| Compound | Symmetry | Case | Method | Remark | Surface energy per unit area [J/m²] |
|---|---|---|---|---|---|
| PtPdNi2 | R3m, rhombohedral | (11-20) surface plane, film 6.7 angstroms in thickness | EAM (force field) | - | 2.15 |
| H2V2O5 | C2/m, monoclinic | (1 0 0) surface plane, film 17.9 angstroms in thickness | HSE | doubtful: it includes the strain energy of another functional's geometry | 0.58 |